When an N atom (bonded to 3 Si at 1.64 to 1.80 Å; 2.9 Å from the defect's centre; 4.3 Å into the amorphous Si3N4 from the interface at the Ga face (0001) of GaN) at an N vacancy (charge +1; 5.1 Å into the amorphous Si3N4 from the interface at the Ga face (0001) of GaN) in a stack of Si3N4 on the polar faces of GaN is calculated with HSE06 ΔSCF (remark: atoms' shifts narrowly missed their lab check; one small model of the interface; includes a wider rearrangement of the stack; atoms move off their sites; not converged with the cell's size), the ΔBE (N 1s, same atom, with defect minus without) is 0.76 eV.
When an N atom (bonded to 2 C and Sn, and to Ir of the surface; one of 2 alike) of intact adsorbed Sn(NMe2)4 on bare Ir(111) (coverage 0.98 per nm²) is calculated with PBEsol ΔSCF on r²SCAN+rVV10 geometries (remark: not checked against measurements; partly dissociated, with a bond stretched by over 18%; at best metastable, as a reacted form is lower), the N 1s core-electron binding energy shift (ΔCEBE) relative to N attached to 2 C and one Sn in gaseous TDMASn, corrected by adding the work function of the surface without adsorbates is 0.04 eV.